Computed values

According to rev-vdW-DF2, a bilayer of GaSe-type Ga2SSe (S-Ga-Ga-Se from the bottom) on GaSe in AbbA CbbC stacking (stacking listed bottom to top, anions in uppercase, layers strained to a common in-plane lattice constant) (remark: not checked against measurements) has a dipole potential step (upper vacuum relative to lower vacuum) of 238.7 mV, an in-plane rigid-layer mode frequency of 14.9 cm⁻¹ and a rigid-layer LBM frequency of 24.9 cm⁻¹.

At the optB86b-vdW level, a bilayer of GaSe-type Ga2SeTe (Se-Ga-Ga-Te from the bottom) on SnSe2 in AbC CaaC stacking (stacking listed bottom to top, anions in uppercase, layers strained to a common in-plane lattice constant) (remark: not checked against measurements; rough, as the gap is nearly or fully closed) shows a dipole potential step (upper vacuum relative to lower vacuum) of 497.1 mV.

At the rev-vdW-DF2 level, a parallel bilayer of H-WTe2 on PtS2 in AbC CaC stacking (stacking listed bottom to top, anions in uppercase, layers strained to a common in-plane lattice constant) (remark: not checked against measurements) shows a dipole potential step (upper vacuum relative to lower vacuum) of 186.8 mV.

At the HSE06-D3(BJ) on r²SCAN+rVV10 geometries level, AbBcA BaCcB-stacked bilayer Al2Se3 (α-In2Se3 structure) with the tetrahedral sides facing outward (stacking listed bottom to top, anions in uppercase) (remark: not checked against measurements) shows a dipole potential step (upper vacuum relative to lower vacuum) of 13.0 mV.

According to rev-vdW-DF2, PtSSe over SnS2 (Se, Pt and S planes from the bottom up) at the AbC AbC/AbC BcA midpoint stacking (stacking listed bottom to top, anions in uppercase, layers strained to a common in-plane lattice constant) (remark: not checked against measurements) has a dipole potential step (upper vacuum relative to lower vacuum) of -703.8 mV.

At the HSE06-D3(BJ) on r²SCAN+rVV10 geometries level, a bilayer of GaSe-type GaInSe2 (Se-In-Ga-Se from the bottom) on ZrSe2 midway between AbC AbbA and AbC BccB stacking (stacking listed bottom to top, anions in uppercase, layers strained to a common in-plane lattice constant) (remark: not checked against measurements) shows a dipole potential step (upper vacuum relative to lower vacuum) of 308.1 mV.

According to rev-vdW-DF2, a bilayer of GaSe-type GaInS2 (S-In-Ga-S from the bottom) on GaSe in AbbA BccB stacking (stacking listed bottom to top, anions in uppercase, layers strained to a common in-plane lattice constant) (remark: not checked against measurements) has a dipole potential step (upper vacuum relative to lower vacuum) of 213.0 mV, an in-plane rigid-layer mode frequency of 14.0 cm⁻¹ and a rigid-layer LBM frequency of 26.6 cm⁻¹.

At the HSE06-D3(BJ) on r²SCAN+rVV10 geometries level, a bilayer of SnSSe (S-Sn-Se from the bottom) on ZrS2 midway between AbC AbC and AbC BcA stacking (sites lettered from the bottom, anions in capitals, strained to a common lattice) (remark: not checked against measurements) shows a dipole potential step (upper vacuum relative to lower vacuum) of 306.2 mV.

According to HSE06-D3(BJ) on r²SCAN+rVV10 geometries, an antiparallel bilayer of MgCl2 on SnS2 in AbC AcB stacking (sites lettered from the bottom, anions in capitals, strained to a common lattice) (remark: not checked against measurements) has a dipole potential step (upper vacuum relative to lower vacuum) of 65.5 mV.

According to rev-vdW-DF2, an antiparallel bilayer of H-WTe2 on HfS2 in AbC AcA stacking (stacking listed bottom to top, anions in uppercase, layers strained to a common in-plane lattice constant) (remark: not checked against measurements; rough, as the gap is nearly or fully closed) has a dipole potential step (upper vacuum relative to lower vacuum) of 446.7 mV, an in-plane rigid-layer mode frequency of 16.2 cm⁻¹ and a rigid-layer LBM frequency of 29.1 cm⁻¹.